Simulation summary

compound & case & theory & remark & result & measured \\
\hline
Fdd2 Au2O3(110) on P43212 SiO2(100) & - & r2SCAN+rVV10 & - & minimum distance across the interface d_min 1.61 Å; interface dipole potential step ΔV -3.04 eV & - \\
Y3Si5 on Si(111), with segregated Te & - & DFT (r2SCAN) & - & interfacial energy per unit area (γ_int) 0.59 J m⁻² & - \\
Ta2Ni(110) grown on Ca3BN3(110) & - & r2SCAN+rVV10 & - & minimum distance across the interface d_min 2.19 Å; interface dipole potential step ΔV 2.46 eV & - \\
β-Al0.5In0.5GaO3/β-Al0.25In0.25Ga1.5O3 on β-Ga2O3(001) & - & a dielectric-dependent hybrid with spin–orbit coupling & this method failed a lab check: barrier for holes & band offset VBM(first layer) − VBM(second layer) 0.193 eV & - \\
amorphous Tm1O1.29N0.14 on Ge & - & dielectric-dependent PBE0 & a learned potential made the glass; this method failed its lab check; 4f levels left out & computed E_g of the dielectric 4.379 eV & - \\
interfacial aluminum impurity on silicon lattice sites, TiN(111) on Si(111) & 1.95 × 10¹⁴ atoms per square centimeter & DFT (r2SCAN) & a lone dopant may differ; an idealized interface; this method failed its lab check & relative energy when substituting for Si in the bulk-like region of Si (main interface site = 0) 1.20 eV; E(Si site, 6th atomic layer of Si) − E(main interface site) 1.00 eV; dopant energy on the Si lattice site in the third Si atomic layer from the interface, relative to the primary interface site 0.30 eV; relative energy when substituting for Si in the first Si atomic layer (main interface site = 0) 0.67 eV; relative energy (Si site in the 2nd Si atomic layer vs. main interface site) 0.00 eV & - \\
P63mc CdSe(10-10) on Fm-3m SrSe(100) & - & r2SCAN+rVV10 with HSE06 band edges & - & band offset VBM(film) − VBM(substrate) 0.24 eV; band offset CBM(film) − CBM(substrate) -1.24 eV & - \\
Li3PO4(010) covered by In(101) & - & r2SCAN+rVV10 & - & interfacial separation 2.90 Å & - \\
P63/mmc Ti(10-10) on Pnma BiCuS2(001) & - & r2SCAN+rVV10 & this method failed a lab check: work of separation & work of interfacial separation 3.74 J m⁻² & - \\
WSi2(110) contact on Si(111) & - & r2SCAN+rVV10 with HSE06 band edges & this method failed a lab check: a barrier's change between two metals on one substrate & Schottky barrier to the conduction band 0.84 eV; Schottky barrier to the valence band 0.28 eV & WSi2 on Si: Schottky barrier for electrons = 0.65 eV (n-type, doping below 1e17 cm-3), Schottky barrier for holes = 0.43 eV (p-type) \\
potassium in an interstitial site at the interface between SiO2 and Si(001), rough-interface model & 1.69 × 10¹⁴ atoms per square centimeter & hybrid DFT (HSE06) & a nearly equal site gives another shift; a lone dopant may differ; an idealized interface; this method failed its lab check & energy of segregation from the silicon interior to the interface -4.59 eV & - \\
HfPb on amorphous Al2O3 & - & DFT (r2SCAN) & a learned potential made the glass; this method failed a lab check: effective work function on HfO₂ & effective work function (EWF) 4.114 eV & - \\
largely disordered Lu on amorphous Al2O3 with 7 O/nm² between them & - & DFT (r2SCAN) & a learned potential made the glass & work function of the separated electrode 3.223 eV & - \\
film of ZnSnAs2(110) on GaSb(110) & - & r2SCAN+rVV10 & not checked against measurements & band offset VBM(film) − VBM(substrate) -0.46 eV; band offset CBM(film) − CBM(substrate) -0.48 eV & - \\
TaSi2 on O-terminated diamond(001) & - & DFT (r2SCAN) & - & interfacial energy per unit area (γ_int) -1.76 J m⁻² & - \\
film of LiO(10-12) on Mg2SiO4(100) & - & r2SCAN+rVV10 with HSE06 band edges & - & band offset VBM(film) − VBM(substrate) 1.63 eV; band offset CBM(film) − CBM(substrate) -0.79 eV & - \\